At the r2SCAN level, Sb₃Se₃O (P6₃/m) shows a D_calc of 5.522 g/cc, an average nearest-neighbour interatomic distance of 2.411 Å, an a of 8.483 Å, a c-axis lattice parameter of 5.966 Å and an average Sb-site bond length (first coordination sphere) of 2.119 Å. According to r2SCAN, In3GaN2As2 (Pmm2) has a D_calc of 6.122 g/cc, an average nearest-neighbour interatomic distance of 2.244 Å, an a of 3.779 Å, a cell length b of 7.785 Å, a c-axis lattice parameter of 5.458 Å and an average distance from the Ga site to its 2 nearest neighbors of 2.128 Å. According to r2SCAN, MgLuCu2 (Cmcm) has a D_calc of 7.352 g/cc, an average nearest-neighbour interatomic distance of 2.666 Å, an a of 3.537 Å, a cell length b of 12.65 Å, a c-axis lattice parameter of 6.590 Å and a shortest Cu–X distance (X any atom) of 2.551 Å. At the PBEsol level, MnFe2Co4Ni2 (P3m1) (remark: doubtful) shows a D_calc of 9.204 g/cc, an average nearest-neighbour interatomic distance of 2.435 Å, an a of 2.443 Å, a c-axis lattice parameter of 18.14 Å and an average distance from the Ni site to its 12 nearest neighbors of 2.457 Å. According to r2SCAN, Sb3Al2P4As (R3m) has a D_calc of 3.585 g/cc, an average nearest-neighbour interatomic distance of 2.472 Å, an a of 3.858 Å, a c-axis lattice parameter of 66.64 Å and an average distance from the Sb site to its 4 nearest neighbors of 2.940 Å. According to r2SCAN, Mg3As2O8 (Cmce) has a D_calc of 4.186 g/cc, an average nearest-neighbour interatomic distance of 1.776 Å, an a of 6.013 Å, a cell length b of 11.29 Å, a c-axis lattice parameter of 8.197 Å and an average distance from the As site to its 4 nearest neighbors of 1.707 Å. At the r2SCAN level, La₂Ni₂Au₃ (C2/m) shows a D_calc of 11.70 g/cc, an average nearest-neighbour interatomic distance of 2.702 Å, an a of 9.824 Å, a cell length b of 4.276 Å, a c-axis lattice parameter of 7.253 Å and a cell angle beta (conventional cell) of 113.3 deg. According to PBEsol, NaAuSe (Cmme) has a D_calc of 6.418 g/cc, an average nearest-neighbour interatomic distance of 2.607 Å, an a of 7.291 Å, a cell length b of 8.856 Å and a c-axis lattice parameter of 4.791 Å. According to r2SCAN, Ge₃Bi₆SbAs₂ (C2/m) has a D_calc of 8.796 g/cc, an average nearest-neighbour interatomic distance of 2.972 Å, an a of 7.473 Å, a cell length b of 12.74 Å, a c-axis lattice parameter of 7.319 Å and a cell angle beta (conventional cell) of 109.2 deg. According to r2SCAN, Lu₂ScAuO₆ (P1̄) has a D_calc of 9.149 g/cc, an average nearest-neighbour interatomic distance of 2.084 Å, an a of 3.394 Å, a cell length b of 5.401 Å, a c-axis lattice parameter of 6.972 Å and an average distance from the Au site to its 4 nearest neighbors of 2.003 Å. At the r2SCAN level, Pd₅Cu₃ (C2/m) shows a D_calc of 10.76 g/cc, an average nearest-neighbour interatomic distance of 2.498 Å, an a of 4.844 Å, a cell length b of 13.56 Å, a c-axis lattice parameter of 7.191 Å and a cell angle beta (conventional cell) of 109.3 deg. At the r2SCAN level, Pb₃Zn₃S₂Te₄ (P4mm) shows a D_calc of 6.762 g/cc, an average nearest-neighbour interatomic distance of 2.752 Å, an a of 4.108 Å, a c-axis lattice parameter of 20.26 Å and an average Zn-site bond length (first coordination sphere) of 2.922 Å. According to HSE06, Ba₂Au₂Te₂Se (C2/m) has a D_calc of 6.677 g/cc, an average nearest-neighbour interatomic distance of 2.839 Å, an a of 15.26 Å, a cell length b of 4.756 Å, a c-axis lattice parameter of 7.069 Å and a cell angle beta (conventional cell) of 103.5 deg. According to PBEsol, TaNi₅ (P4/mmm) has a D_calc of 11.22 g/cc, an average nearest-neighbour interatomic distance of 2.450 Å, an a of 3.052 Å, a c-axis lattice parameter of 7.534 Å and an average distance from the Ni site to its 12 nearest neighbors of 2.586 Å. At the PBEsol level, PtFeP₂ (P2₁/m) shows a D_calc of 10.06 g/cc, an average nearest-neighbour interatomic distance of 2.252 Å, an a of 5.284 Å, a cell length b of 3.448 Å, a c-axis lattice parameter of 5.671 Å and a cell angle beta (conventional cell) of 91.30 deg. According to HSE06, CaMoS₄ (I4₁/a) has a D_calc of 3.002 g/cc, an average nearest-neighbour interatomic distance of 2.306 Å, an a of 6.167 Å, a c-axis lattice parameter of 15.37 Å and an average S-site bond length (first coordination sphere) of 2.179 Å. At the r2SCAN level, ZrTiSn2S8 (C2/m) shows a D_calc of 3.820 g/cc, an average nearest-neighbour interatomic distance of 2.500 Å, an a of 12.49 Å, a cell length b of 7.333 Å, a c-axis lattice parameter of 7.185 Å and a cell angle beta (conventional cell) of 123.3 deg. At the HSE06 level, SrCaNI (P3̄m1) shows a D_calc of 4.490 g/cc, an average nearest-neighbour interatomic distance of 2.761 Å, an a of 3.899 Å, a c-axis lattice parameter of 15.09 Å and a shortest Ca–X distance (X any atom) of 2.540 Å. According to r2SCAN+D3(BJ), TiPt₂S₄Te₂ (C2/m) has a D_calc of 6.810 g/cc, an average nearest-neighbour interatomic distance of 2.463 Å, an a of 18.39 Å, a cell length b of 3.560 Å, a c-axis lattice parameter of 6.147 Å and a cell angle beta (conventional cell) of 95.64 deg. At the r2SCAN level, CuGeBi2 (I-42d) shows a D_calc of 7.761 g/cc, an average nearest-neighbour interatomic distance of 2.644 Å, an a of 6.253 Å, a c-axis lattice parameter of 12.13 Å and an average distance from the Cu site to its 4 nearest neighbors of 2.604 Å. At the r2SCAN level, FeAu (R3̄m) shows a D_calc of 13.86 g/cc, an average nearest-neighbour interatomic distance of 2.761 Å, an a of 2.793 Å, a c-axis lattice parameter of 13.45 Å and a shortest Au–X distance (X any atom) of 2.761 Å. At the HSE06 level, K₂MnBr₄ (I4/mmm) (remark: not the ground state) shows a D_calc of 3.182 g/cc, an average nearest-neighbour interatomic distance of 2.841 Å, an a of 5.363 Å, a c-axis lattice parameter of 16.43 Å and an average distance from the K site to its 9 nearest neighbors of 3.623 Å. At the r2SCAN+rVV10 level, MoPbO₂ (P3m1) shows a D_calc of 9.752 g/cc, an average nearest-neighbour interatomic distance of 2.203 Å, an a of 3.002 Å, a c-axis lattice parameter of 7.314 Å and an average Pb-site bond length (first coordination sphere) of 2.449 Å. At the PBEsol level, Sr₂PbTiO₆ (P4mm) shows a D_calc of 6.226 g/cc, an average nearest-neighbour interatomic distance of 2.095 Å, an a of 3.931 Å, a c-axis lattice parameter of 9.083 Å and an average distance from the Pb site to its 6 nearest neighbors of 2.217 Å.